DFT results

## Pd$_3$Al (space group I4/mmm)
PET-OMAD-S (machine-learned potential) results
volume per atom: 14.3 Å³ per atom

## Cs$_2$SrHgCl$_6$ (space group Fm$\bar{3}$m)
HSE06 results
volume per atom: 33.6 Å³ per atom